tetragonal RhCuSi [P4/nmm, tetragonal] by DFT-r2SCAN => Rh 4d PDOS at EF (states/eV/Rh atom) 0.14, Cu 3d PDOS at EF (states/eV/Cu atom) 0.038, Si 3p PDOS at EF (states/eV/Si atom) 0.15
Mg3Rh2Zn [Cmmm] by DFT-r2SCAN => Rh 4d PDOS at EF (states/eV/Rh atom) 0.74, Zn 3d PDOS at EF (states/eV/Zn atom) 0.013
LaY3P4 [Cmmm] by DFT-r2SCAN => La 5d PDOS at EF (states/eV/La atom) 0.065, La 4f PDOS at EF (states/eV/La atom) 0.018, Y 4d PDOS at EF (states/eV/Y atom) 0.056, P 3p PDOS at EF (states/eV/P atom) 0.062
orthorhombic Nb2PtAu2 [Immm, orthorhombic] by DFT-r2SCAN => Nb 4d PDOS at EF (states/eV/Nb atom) 1.15, Pt 5d PDOS at EF (states/eV/Pt atom) 0.50, Au 5d PDOS at EF (states/eV/Au atom) 0.14
orthorhombic Y11Pd4Al9 [Cmmm, orthorhombic] by DFT-r2SCAN => Y 4d PDOS at EF (states/eV/Y atom) 0.61, Pd 4d PDOS at EF (states/eV/Pd atom) 0.10, Al 3p PDOS at EF (states/eV/Al atom) 0.29
tetragonal Ta2NbAu2 [I4/mmm, tetragonal] by DFT-r2SCAN => Ta 5d PDOS at EF (states/eV/Ta atom) 0.84, Nb 4d PDOS at EF (states/eV/Nb atom) 0.61, Au 5d PDOS at EF (states/eV/Au atom) 0.092
CaPdSi2 [Immm] by DFT-r2SCAN => Ca 3d PDOS at EF (states/eV/Ca atom) 0.30, Pd 4d PDOS at EF (states/eV/Pd atom) 0.14, Si 3p PDOS at EF (states/eV/Si atom) 0.32
monoclinic TiPdAu4 [C2/m, monoclinic] by DFT-r2SCAN => Ti 3d PDOS at EF (states/eV/Ti atom) 1.39, Pd 4d PDOS at EF (states/eV/Pd atom) 0.30, Au 5d PDOS at EF (states/eV/Au atom) 0.073
orthorhombic Sr2ZnBi2 [Ibam, orthorhombic] by r2SCAN+rVV10 => Sr 4d PDOS at EF (states/eV/Sr atom) 0.017, Zn 3d PDOS at EF (states/eV/Zn atom) 0.001, Bi 6s PDOS at EF (states/eV/Bi atom) 0.00, Bi 6p PDOS at EF (states/eV/Bi atom) 0.043
Eu2PdZn [Pmc21] by DFT-r2SCAN => Eu 5d PDOS at EF (states/eV/Eu atom) 0.60, Eu 4f PDOS at EF (states/eV/Eu atom) 0.30, Pd 4d PDOS at EF (states/eV/Pd atom) 0.11, Zn 3d PDOS at EF (states/eV/Zn atom) 0.006
cubic LaYbZn2 [Fm-3m, cubic] by DFT-r2SCAN => La 5d PDOS at EF (states/eV/La atom) 1.00, La 4f PDOS at EF (states/eV/La atom) 0.13, Yb 5d PDOS at EF (states/eV/Yb atom) 0.57, Yb 4f PDOS at EF (states/eV/Yb atom) 0.88, Zn 3d PDOS at EF (states/eV/Zn atom) 0.009
orthorhombic Y4SnCSb [Cmcm, orthorhombic] by DFT-r2SCAN => Y 4d PDOS at EF (states/eV/Y atom) 0.91, Sn 5s PDOS at EF (states/eV/Sn atom) 0.009, Sn 5p PDOS at EF (states/eV/Sn atom) 0.10, C 2p PDOS at EF (states/eV/C atom) 0.068, Sb 5s PDOS at EF (states/eV/Sb atom) 0.008, Sb 5p PDOS at EF (states/eV/Sb atom) 0.057
ThCr2Si2-type PrCo2Si2 [I4/mmm] by DFT-r2SCAN => Pr 5d PDOS at EF (states/eV/Pr atom) 0.55, Co 3d PDOS at EF (states/eV/Co atom) 0.62, Si 3p PDOS at EF (states/eV/Si atom) 0.23
trigonal Li3CaZn8 [P3m1, trigonal] by DFT-r2SCAN => Ca 3d PDOS at EF (states/eV/Ca atom) 0.63, Zn 3d PDOS at EF (states/eV/Zn atom) 0.006
Nb3Ir2Se10 [P-1] by r2SCAN+rVV10 => Ir 5d PDOS at EF (states/eV/Ir atom) 0.35, Nb 4d PDOS at EF (states/eV/Nb atom) 0.44, Se 4p PDOS at EF (states/eV/Se atom) 0.23
orthorhombic BaCuAl [Pnma, orthorhombic] by DFT-r2SCAN => Ba 5d PDOS at EF (states/eV/Ba atom) 0.50, Cu 3d PDOS at EF (states/eV/Cu atom) 0.072, Al 3p PDOS at EF (states/eV/Al atom) 0.49